* Rh2SnV(001) slab in I4/mmm, VSn termination above 2 Rh: r2SCAN electron work function 4.28 eV